Within r2SCAN+rVV10, PbGd<sub>2</sub>I<sub>2</sub> (P-3m1, No. 164) is found to have a volume of 36.4 Å³/atom.
Ti<sub>8</sub>CN<sub>4</sub> (P-4m2, No. 115) was studied in DFT (r2SCAN), where its volume equals 11.7 Å³/atom.
Within r2SCAN+rVV10, Sr<sub>2</sub>TeF<sub>2</sub> (I4/mmm, No. 139) is found to have a volume of 22.4 Å³/atom.
BaZn<sub>2</sub>S<sub>3</sub> (Cmcm, No. 63) was studied in DFT (r2SCAN), where its volume equals 23.8 Å³/atom.